First-principles data

We ran HSE06 ΔSCF on r2SCAN+rVV10 geometries on a surface Al atom (bonded to 5 O, and to O of the adsorbate; 1.9 Å below the adsorbate-free surface's top heavy atom) beside intact adsorbed benzaldehyde on a-Al$_{2}$O$_{3}$ functionalized with OH at 7.2 groups/nm² (0.90 nm⁻² coverage) (remark: its lab check passed, but had no case like this; one small patch, and a learned potential made the glass; the surface is metastable, as it has a lower form) and found that its core-level Al 2p3/2 binding-energy shift (relative to the substrate's own line) is 0.81 eV.

We ran PBEsol ΔSCF on r2SCAN+rVV10 geometries on a surface Al atom (bonded to 3 N, and to O of the adsorbate; 0.1 Å above the adsorbate-free surface's top heavy atom) beside intact adsorbed acetylacetone (enol) on clean AlN(10$\bar{1}$0) surface (1.08 nm⁻² coverage) (remark: its lab check passed, but had no case like this; at best metastable, as a reacted form is lower) and found that its core-level Al 2p3/2 binding-energy shift (relative to the substrate's own line) is 0.85 eV.

We ran r2SCAN ΔSCF on r2SCAN+rVV10 geometries on an Al atom (bonded to H and N, and to 2 Ru of the surface) of intact adsorbed AlH3(NMe3) on clean RuAl(110) surface (1.00 nm⁻² coverage) (remark: not checked against measurements; partly dissociated, with a bond stretched by over 18%) and found that its core-level Al 2p3/2 binding-energy shift (relative to Al bonded to 3 H and N in gaseous AlH3(NMe3), after adding the adsorbate-free surface's work function) is -0.97 eV, its initial-state part of the Al 2p3/2 shift (relative to Al bonded to 3 H and N in gaseous AlH3(NMe3), after adding the adsorbate-free surface's work function) is 1.76 eV and its final-state (screening) part of the Al 2p3/2 shift (relative to Al bonded to 3 H and N in gaseous AlH3(NMe3), after adding the adsorbate-free surface's work function) is -2.73 eV.

We ran HSE06 ΔSCF on r2SCAN+rVV10 geometries on an Al atom (bonded to 3 Cl, and to O of the surface) of intact adsorbed AlCl3 on dehydrated amorphous SiO$_{2}$ with strained, exposed Si sites and 1.4 free OH/nm² (0.69 nm⁻² coverage) (remark: not checked against measurements; one small patch, and a learned potential made the glass; the surface is metastable, as it has a lower form; at best metastable, as a reacted form is lower) and found that its core-level Al 2p3/2 binding-energy shift (relative to Al bonded to 3 Cl in gaseous AlCl3) is -1.83 eV.

When an Al atom (in CH3Al; bonded to C, and to 4 Mo of the surface) of reacted AlHMe2 (split into CH3Al (on Mo), H (on Mo) and CH3 (on Mo)) on bare Mo(110) (coverage 0.89 per nm²) is calculated with RPBE ΔSCF on r2SCAN+rVV10 geometries (remark: not checked against measurements; other products may be lower), the core-level Al 2p3/2 binding-energy shift (relative to Al bonded to H and 2 C in gaseous AlHMe2, after adding the adsorbate-free surface's work function) is -3.34 eV.

When a surface Al atom (bonded to 6 Ni and 2 Al, and to N of the adsorbate; 0.2 Å above the adsorbate-free surface's top heavy atom) beside intact adsorbed pyridine on clean NiAl(110) surface (1.08 nm⁻² coverage) is calculated with r2SCAN ΔSCF on r2SCAN+rVV10 geometries (remark: its lab check passed, but had no case like this), the core-level Al 2p3/2 binding-energy shift (relative to the substrate's own line) is 0.31 eV, the initial-state part of the Al 2p3/2 shift (relative to the substrate's own line) is 0.42 eV and the final-state (screening) part of the Al 2p3/2 shift (relative to the substrate's own line) is -0.11 eV.

We ran PBEsol ΔSCF on r2SCAN+rVV10 geometries on an Al atom (bonded to 2 C and Cl, and to 3 Cu of the surface) of intact adsorbed AlMe2Cl on bare Cu(111) (coverage 1.14 per nm²) (remark: not checked against measurements) and found that its core-level Al 2p3/2 binding-energy shift (relative to Al bonded to 2 C and Cl in gaseous AlMe2Cl, after adding the adsorbate-free surface's work function) is -2.90 eV.

We ran HSE06 ΔSCF on r2SCAN+rVV10 geometries on an Al atom (bonded to 2 C and Cl, and to O of the surface) of intact adsorbed AlMe2Cl on clean MgO(100) surface (0.71 nm⁻² coverage) (remark: not checked against measurements) and found that its core-level Al 2p3/2 binding-energy shift (relative to Al bonded to 2 C and Cl in gaseous AlMe2Cl) is -2.94 eV.